First-principles data

GaAl2N3 in P3m1, +1% uniaxial strain along [0001] by GGA-PBEsol -> static k value 9.1
Hf3ZrO8 in P-42m, -3% uniaxial strain along [001], other dimensions held by GGA-PBEsol -> static k value 43.9
ordered W₀.₅Mo₀.₅O₂ in P6̄m2 by PBE+D3(BJ) (remark: doubtful) -> static k value 10.9
Ag2 Al1 Ga1 O4 in P3̄m1 by GGA-PBEsol -> static k value 11.0
sinoite (Si₂N₂O), +3.6% biaxial strain in the (010) plane, other dimensions held by GGA-PBEsol -> static k value 6.4; vs expt.: Si2N2O (Cmc21): static permittivity 6.1 (ceramic, sintered with lithium oxide additive)
Na3AsS4 in I-43m by GGA-PBEsol -> static k value 11.1
Pb1 S2 Zn1 in P3m1 by GGA-PBE -> static k value 10.9
3C-SiC in F4̄3m, +3% biaxial strain in the (111) plane, other dimensions held by GGA-PBEsol -> static k value 10.8; vs expt.: unstrained SiC (zincblende, F-43m): static permittivity 9.72 (low frequency)
TiO₂ (anatase), -1.5% uniaxial strain along [001] by GGA-PBE -> static k value 64.7; vs expt.: unstrained TiO2 (anatase, I41/amd): static permittivity 31 (average over directions)
Al2 In1 N6 Sc3 in Cm, -0.75% biaxial strain in the (001) plane by GGA-PBEsol (remark: doubtful) -> static k value 36.3
PbSb2O6-type CaSb₂O₆, +2.25% uniaxial strain along [1-100] by GGA-PBEsol -> static k value 9.7
Bi1 F5 in I4/m by PBE+D3(BJ) -> static k value 6.8
sulvanite-type Cu3TaSe4 in P-43m, +1.6% uniaxial strain along [111] by r2SCAN+D3(BJ) -> static k value 7.0
ordered In₀.₅Al₀.₅N in P3m1, +2% uniaxial strain along [0001] by GGA-PBE (remark: doubtful) -> static k value 11.9
ordered ZnSe₀.₅Te₀.₅ in P4̄m2 by GGA-PBEsol (remark: doubtful) -> static k value 11.4
In1 K1 S2 in R3̄m, +0.75% biaxial strain in the (0001) plane by GGA-PBEsol -> static k value 13.1